Calculated properties

We ran PBE0-D3(BJ)//ωB97X-D3(BJ) on the electron-induced heterolysis V(SH)3 → V(SH)2⁺ + SH⁻ in the gas phase (remark: not checked against measurements) and found that its thermochemical threshold energy at 0 K is 8.67 eV. We ran r2SCAN-D4//ωB97X-D3(BJ) on the gas-phase dissociative ionization e⁻ + Se(NH2)(OiPr) → Se(OiPr) + NH2⁺ + 2 e⁻ (remark: not checked against measurements) and found that its thermochemical threshold energy at 0 K is 13.49 eV. When the gas-phase dissociative ionization e⁻ + CrO(OH) → Cr(OH) + O⁺ + 2 e⁻ is calculated with B2GP-PLYP-D3(BJ)//ωB97X-D3(BJ) (remark: not checked against measurements), the thermochemical threshold energy at 0 K is 19.07 eV. When the gas-phase dissociative ionization e⁻ + Si(CH2tBu)Cl3 → SiCl3 + CH2tBu⁺ (rearranged) + 2 e⁻ is calculated with B2GP-PLYP-D3(BJ)//ωB97X-D3(BJ) (remark: not checked against measurements), the thermochemical threshold energy at 0 K is 10.26 eV.